transition-state theory on HSE06-D3(BJ)//r2SCAN+rVV10 run on a-SiO2 with 4.1 surface OH sites per nm², etch step (*O)3SiF + HF(g) + iPrOH(g) → (*O)2SiF2 + *OH + CH3(CH(CH3)(OH))(g) (HF breaking the Si-O back bond, with iPrOH as the proton's relay), fourfold-coordinated Si, initially 1.58 Å from F and 1.60/1.61/1.63 Å from its O neighbors, 1.61 Å bond dissociates, 1.45 nm² simulation cell (remark: r2SCAN+rVV10 missed its lab check on barriers; one patch of a glass that a learned potential made; one site of one small amorphous model; the reference surface relaxed to a lower form; the surface is metastable, as it has a lower form) finished: log10 k (k in s⁻¹, reaction from the adsorbed state, 25 °C) = -4.3, log10 k (k in s⁻¹, reaction from the adsorbed state, 250 °C) = 2.7, log10 k (k in s⁻¹, reaction from the adsorbed state, 600 °C) = 6.4
transition-state theory on RPBE//r2SCAN+rVV10 run on Si(001)-(2×1):H surface, apart from the reacting sites, reaction GeH3* + H* → GeH2* + H2(g) (elimination from an adsorbed fragment; the group's H leaves with the other site's H) at neighbouring atoms of two dimers in one row (Ge-GeH3 and Ge-H), 2.36 nm² simulation cell (remark: not checked against measurements) finished: log10(k/s⁻¹) at 400 °C = -0.2, log10(k/s⁻¹) at 600 °C = 3.3, log10(k/s⁻¹) at 800 °C = 5.4, log10(k/s⁻¹) at 1000 °C = 6.9